Calculated properties

r²SCAN+rVV10 gives polar orthorhombic ZrO$_{2}$ (space group 29) with cation-site Lu at 6.25% and compensating O vacancies on 1.56% of the O sublattice ((001) film at +2% biaxial strain, one quasi-random Zr30Lu2O63 cell, uniform polarization reversal with the polar and spacer layers swapping roles) (remark: not checked against measurements) a reaction energy of polarization switching, E$_{final}$ − E$_{initial}$, without dopant rearrangement of 7.3 meV per formula unit and a ferroelectric polarization P$_{s}$ along c, half of the total reversal 2P_s of 41.4 μC cm⁻².
HSE06 hybrid DFT predicts that an ordinary Si-Si bond near the interface between SiO$_{2}$ and Si(001) (model 3) (1.6 Å into the Si from interface 1, total charge 0, reaction: Si-Si + H2S → Si-SH + H-Si) (remark: one path at one site in one model; an end point may not be fully relaxed; more than one step, with one saddle converged; the products have a lower arrangement; not checked against measurements) has a reverse reaction barrier of 1.08 eV.
r2SCAN meta-GGA gives an O atom (bonded to 2 In and 1 Ga; 3.26 Å from the defect) at an O vacancy holding one H (charge -1; as H on metal; the missing O was bonded to 1 In and 2 Zn; nearest metals Zn at 1.8 Å, Zn at 2.0 Å, In at 2.1 Å, In at 3.3 Å and Ga at 3.4 Å) in amorphous In-Ga-Zn oxide (In:Ga:Zn = 3:1:2) (remark: not checked against measurements; a learned potential made the glass; it may ionize in a larger cell; metals trap two of the electrons, and in HSE06 such forms are almost never as stable as charge +1; without the cell's charged background, about 0.2 eV higher per unit of positive charge; with the core hole its sign may differ) an initial-state O 1s core-level shift (CLS) from the mean O binding energy in the defect-free film of 0.05 eV and an initial-state oxygen 1s core-electron binding energy minus that of the same atom without the defect of -0.05 eV.
PW6B95-D3(BJ)//ωB97X-D3(BJ) gives the reactant complex of the gas-phase protolysis TaH2Cp2F + HF → TaHCp2F2 + H2 (singlet) (remark: not checked against measurements) a H − H(separated reactants) at 298 K of -52.4 kJ/mol.
ωB97X-D3(BJ) gives the reactant-side complex on the gas-phase abstraction pathway from Si(CH$_{3}$)$_{4}$ + O to Si(CH$_{2}$)(CH$_{3}$)$_{3}$ + OH (triplet) a S − S(separated reactants) at 298 K and 1 bar of -84.7 J/(mol K), a total Hirshfeld charge of the reactant 1 fragment of -0.03 e and an excess of spin-up over spin-down electrons on the first reactant's atoms of 0.03.
optB86b-vdW on r²SCAN geometries predicts that Os diffusion via vacancies in molybdenum monocarbide in P$\bar{6}$m2 (on C's site, paired with a vacancy of C, rich limits set by the pure elements or spontaneous vacancies, ignoring other compounds) (remark: the same calculation in r2SCAN missed its lab check; diffusion in real samples may be far faster) has an activation energy for diffusion including vacancy formation in the molybdenum-rich limit of 3.44 eV and an activation energy for diffusion including vacancy formation in the carbon-rich limit of 3.89 eV.
r²SCAN on HSE06 geometries gives the vacancy–W complex ($\mathrm{V_{Zn}}$–$\mathrm{W_{In}}$) in IGZO in P2/m (Ga and Zn ordered in rows, charge 0, spin 1/2, on the In site with 6 O at a mean 2.19 Å, about C1 symmetry, nucleus: In with 6 O at 2.14 to 2.24 Å, 3.34 Å from the atom with the most spin) (remark: sensitive to the k-mesh; the isotropic part lacks core polarization) an indium-115 isotropic HFC constant of 325 MHz and an anisotropic ¹¹⁵In hyperfine interaction constant b (A∥ = a + 2b) of 3.95 MHz.
r2SCAN meta-GGA gives an O atom (bonded to 2 In and 1 Ga; 2.82 Å from the defect) at interstitial H (charge -1; as H on metal; nearest metals Ga at 1.8 Å, In at 2.1 Å, In at 2.4 Å, In at 3.3 Å and Ga at 3.5 Å) in amorphous In-Ga oxide (In:Ga = 1:2) (remark: not checked against measurements; a learned potential made the glass; usually not the lowest form at this charge; includes a lasting rearrangement of the glass; without the cell's charged background, about 0.2 eV higher per unit of positive charge; with the core hole its sign may differ) an initial-state O 1s core-level shift (CLS) from the mean O binding energy in the defect-free film of -0.24 eV and an initial-state oxygen 1s core-electron binding energy minus that of the same atom without the defect of 0.38 eV.
DD-PBE0 on HSE06 geometries predicts that Tc on Zn's site in wurtzite ZnO in P63mc (charge +1, spin 2, about Cs symmetry) has a combined contribution of all oxygen atoms to the net spin magnetisation of 0.66 electrons, a combined contribution of all technetium atoms to the net spin magnetisation of 3.24 electrons and a combined contribution of all zinc atoms to the net spin magnetisation of 0.10 electrons.
HSE06-D3(BJ)//r²SCAN+rVV10 predicts that the reaction Al(CO)* + CO(g) → Al(CO)2* at a top Al atom (originally bonded to 6 F) on α-AlF$_{3}$(01$\bar{1}$2) at the hexacoordinated surface site (1.92 nm² cell) (remark: not checked against measurements; a state may be metastable) has a reaction energy of ligand uptake of 1.95 eV.
ωB97M-V/C-PCM//B3LYP-D4 predicts that the aqueous cleavage of the Si-O bond of SiH2(SiH3)-OH (a cluster model of silicon) by water (helped by H3PO4) (3 further explicit waters, etchant at 1 mol/L, associative path) (remark: this method missed its lab check) has a free energy of the pre-reaction complex with respect to the isolated reactants at 25 °C of 28.6 kJ/mol, a Gibbs energy of the addition intermediate at 25 °C measured from the isolated reactants of 67.5 kJ/mol, a G$_{rel}$ of transition state 2 (H transfer and Si–O bond rupture, 25 °C, zero at the isolated reactants) of 70.7 kJ/mol and a Gibbs energy ΔG of the post-reactive complex relative to the reactants at infinite separation (25 °C) of 21.9 kJ/mol.
HSE06 hybrid DFT gives an N vacancy near the interface of pseudomorphic Al0.5Ga0.5N on GaN(0001) (3.5 Å into the Al0.5Ga0.5N from interface 1, the Ga face, (0001), of GaN against Al0.5Ga0.5N, at a site bonded to 2 Al + 2 Ga) (remark: one site in one model) a net spin moment of the cell at charge +3 of 0.00 μ_B and a smallest Ga-Ga interatomic distance across the vacant site (charge state +3) of 3.88 Å.
ωB97M-V//r²SCAN+rVV10 gives the reaction Hf* + 4 F* + 3 HCOOH(g) → HfF(HCOO)3(g) + 3 HF(g) at the added Hf atom (originally bonded to 6 F) on HfF4(100) with one added HfF4 unit (1.52 nm² cell) (remark: r2SCAN+rVV10 missed its lab check on which materials etch) an energy of the overall reaction per atom removed of 2.46 eV.
RPBE//r²SCAN+rVV10 gives the reaction Al* + 3 HCl(g) + PEt3(g) → Al vacancy holding 3 H + AlCl3(PEt3)(g) at a top Al atom (originally bonded to 3 O) on pristine α-Al$_{2}$O$_{3}$(0001) (1.37 nm² cell) (remark: not checked against measurements) an energy of the overall reaction per atom removed of -2.50 eV.
harmonic transition-state theory on optB88-vdW//rev-vdW-DF2 gives C–H scission of CpH* to (Cp)* and H* over the RuAl(110) facet terminated by aluminum and ruthenium (remark: the same calculation in rev-vdW-DF2 missed its lab check on barriers) a lg(k$_{fwd}$/s⁻¹) at 200 °C of 7.6, a lg(k$_{fwd}$/s⁻¹) at 300 °C of 8.5, a lg(k$_{fwd}$/s⁻¹) at 400 °C of 9.2, a log10 of the reverse reaction rate per site in s⁻¹ at unit coverages and 300 °C of 5.1 and a log10 of the probability of reaction per surface impingement from the gas at 300 °C of 0.0.
PBEsol on HSE06 geometries gives C on O's site next to Si on Ga's site in β-Ga2O3 in C2/m (charge 0, spin 1/2, on the Ga site with 4 O at a mean 1.84 Å and the O site with 3 Ga at a mean 1.87 Å, about C1 symmetry, nucleus: O with 3 Ga at 1.85 to 1.94 Å, 2.97 Å from the atom with the most spin) an isotropic ¹⁷O hyperfine constant A$_{iso}$ of -8.38 MHz, an electron–nuclear dipolar coupling constant T for ¹⁷O (A∥ = A$_{iso}$ + 2T) of -5.05 MHz, a ¹⁷O NQCC of 6.52 MHz and a Voronoi spin population of the atom of 0.035 electrons.